At the r2SCAN level, Pd₁₉Ge₁₂ (C2) shows a states at the Fermi level per eV per atom of its element (Pd 4d) of 0.22, a states at the Fermi level per eV per atom of its element (Ge 4s) of 0.060 and a states at the Fermi level per eV per atom of its element (Ge 4p) of 0.36. According to r2SCAN, SrAgZn₂Ge (Imm2) has a states at the Fermi level per eV per atom of its element (Sr 4d) of 0.50, a states at the Fermi level per eV per atom of its element (Ag 4d) of 0.046, a states at the Fermi level per eV per atom of its element (Zn 3d) of 0.008, a states at the Fermi level per eV per atom of its element (Ge 4s) of 0.035 and a states at the Fermi level per eV per atom of its element (Ge 4p) of 0.36. According to r2SCAN, Pt₃Sn₂Sb (Cmcm) has a states at the Fermi level per eV per atom of its element (Pt 5d) of 0.27, a states at the Fermi level per eV per atom of its element (Sn 5s) of 0.094, a states at the Fermi level per eV per atom of its element (Sn 5p) of 0.36, a states at the Fermi level per eV per atom of its element (Sb 5s) of 0.072 and a states at the Fermi level per eV per atom of its element (Sb 5p) of 0.36. According to r2SCAN, Pt₂HfGa (P6₃/mmc) has a states at the Fermi level per eV per atom of its element (Pt 5d) of 0.18, a states at the Fermi level per eV per atom of its element (Hf 5d) of 0.60, a states at the Fermi level per eV per atom of its element (Ga 4s) of 0.030 and a states at the Fermi level per eV per atom of its element (Ga 4p) of 0.45. At the r2SCAN level, ScRh₂Sn₂ (Pmmn) shows a states at the Fermi level per eV per atom of its element (Sc 3d) of 0.32, a states at the Fermi level per eV per atom of its element (Rh 4d) of 0.25, a states at the Fermi level per eV per atom of its element (Sn 5s) of 0.046 and a states at the Fermi level per eV per atom of its element (Sn 5p) of 0.25. According to r2SCAN, K₁₄Cd₉Tl₂₁ (P6̄2m) has a states at the Fermi level per eV per atom of its element (Cd 4d) of 0.006, a states at the Fermi level per eV per atom of its element (Tl 6s) of 0.011 and a states at the Fermi level per eV per atom of its element (Tl 6p) of 0.26. According to r2SCAN, ZrVMo₁₄ (Cmmm) has a states at the Fermi level per eV per atom of its element (Zr 4d) of 0.25, a states at the Fermi level per eV per atom of its element (V 3d) of 0.62 and a states at the Fermi level per eV per atom of its element (Mo 4d) of 0.44. According to r2SCAN, Lu₃TlC (Pm3̄m) has a states at the Fermi level per eV per atom of its element (Lu 5d) of 0.076, a states at the Fermi level per eV per atom of its element (Lu 4f) of 0.00, a states at the Fermi level per eV per atom of its element (Tl 6s) of 0.001, a states at the Fermi level per eV per atom of its element (Tl 6p) of 0.023 and a states at the Fermi level per eV per atom of its element (C 2p) of 0.004. At the r²SCAN+rVV10 level, Ac₂Ni₂Br (R3̄m) shows a states at the Fermi level per eV per atom of its element (Ac 6d) of 0.68, a states at the Fermi level per eV per atom of its element (Ac 5f) of 0.081, a states at the Fermi level per eV per atom of its element (Ni 3d) of 0.87 and a states at the Fermi level per eV per atom of its element (Br 4p) of 0.060. At the r2SCAN level, Cu₃Ag (P2₁/m) shows a states at the Fermi level per eV per atom of its element (Cu 3d) of 0.098 and a states at the Fermi level per eV per atom of its element (Ag 4d) of 0.049. According to r2SCAN, La₃CoIn (Pm3̄m) has a states at the Fermi level per eV per atom of its element (La 5d) of 0.66, a states at the Fermi level per eV per atom of its element (La 4f) of 0.11, a states at the Fermi level per eV per atom of its element (Co 3d) of 0.28, a states at the Fermi level per eV per atom of its element (In 5s) of 0.013 and a states at the Fermi level per eV per atom of its element (In 5p) of 1.13. At the r2SCAN level, Zr₁₈Co₅Sn₄ (Pm) shows a states at the Fermi level per eV per atom of its element (Zr 4d) of 1.03, a states at the Fermi level per eV per atom of its element (Co 3d) of 0.65, a states at the Fermi level per eV per atom of its element (Sn 5s) of 0.024 and a states at the Fermi level per eV per atom of its element (Sn 5p) of 0.21. According to r2SCAN, Zr₃RhGa₅ (P6̄2m) has a states at the Fermi level per eV per atom of its element (Zr 4d) of 0.69, a states at the Fermi level per eV per atom of its element (Rh 4d) of 0.26, a states at the Fermi level per eV per atom of its element (Ga 4s) of 0.008 and a states at the Fermi level per eV per atom of its element (Ga 4p) of 0.10. According to r²SCAN+rVV10, CsRb3Np2Te6 (C2/m) has a states at the Fermi level per eV per atom of its element (Np 6d) of 0.073, a states at the Fermi level per eV per atom of its element (Np 5f) of 0.51, a states at the Fermi level per eV per atom of its element (Te 5s) of 0.002 and a states at the Fermi level per eV per atom of its element (Te 5p) of 0.18. At the r²SCAN+rVV10 level, Y₃CuTe₂ (C2/m) shows a states at the Fermi level per eV per atom of its element (Y 4d) of 1.18, a states at the Fermi level per eV per atom of its element (Cu 3d) of 0.073, a states at the Fermi level per eV per atom of its element (Te 5s) of 0.009 and a states at the Fermi level per eV per atom of its element (Te 5p) of 0.12. At the r2SCAN level, TaMn₂Pd₈ (C2/m) shows a states at the Fermi level per eV per atom of its element (Ta 5d) of 0.98, a states at the Fermi level per eV per atom of its element (Mn 3d) of 0.25 and a states at the Fermi level per eV per atom of its element (Pd 4d) of 0.27. According to r2SCAN, Y4Ag3Zn (Pmm2) has a states at the Fermi level per eV per atom of its element (Y 4d) of 1.28, a states at the Fermi level per eV per atom of its element (Ag 4d) of 0.045 and a states at the Fermi level per eV per atom of its element (Zn 3d) of 0.011. According to r2SCAN, CaWB₃ (P2₁/m) has a states at the Fermi level per eV per atom of its element (Ca 3d) of 0.27, a states at the Fermi level per eV per atom of its element (W 5d) of 0.55 and a states at the Fermi level per eV per atom of its element (B 2p) of 0.088. At the r2SCAN level, Ti₂WRu (P4/mmm) shows a states at the Fermi level per eV per atom of its element (Ti 3d) of 0.60, a states at the Fermi level per eV per atom of its element (W 5d) of 0.82 and a states at the Fermi level per eV per atom of its element (Ru 4d) of 0.28. At the r2SCAN level, MgPt₃Cu₂ (Cmmm) shows a states at the Fermi level per eV per atom of its element (Pt 5d) of 0.37 and a states at the Fermi level per eV per atom of its element (Cu 3d) of 0.25. According to r2SCAN, Zn₅In (Cmmm) has a states at the Fermi level per eV per atom of its element (Zn 3d) of 0.009, a states at the Fermi level per eV per atom of its element (In 5s) of 0.088 and a states at the Fermi level per eV per atom of its element (In 5p) of 0.39. According to r2SCAN, TaNb4Pt (P21/m) has a states at the Fermi level per eV per atom of its element (Ta 5d) of 0.92, a states at the Fermi level per eV per atom of its element (Nb 4d) of 0.72 and a states at the Fermi level per eV per atom of its element (Pt 5d) of 0.33. According to r2SCAN, Ni2TiIn (P4/mmm) has a states at the Fermi level per eV per atom of its element (Ni 3d) of 0.39, a states at the Fermi level per eV per atom of its element (Ti 3d) of 0.65, a states at the Fermi level per eV per atom of its element (In 5s) of 0.050 and a states at the Fermi level per eV per atom of its element (In 5p) of 0.27. According to r2SCAN, Dy₂RhSi₃ (P6₃/mmc) has a states at the Fermi level per eV per atom of its element (Dy 5d) of 0.33, a states at the Fermi level per eV per atom of its element (Rh 4d) of 0.28 and a states at the Fermi level per eV per atom of its element (Si 3p) of 0.15.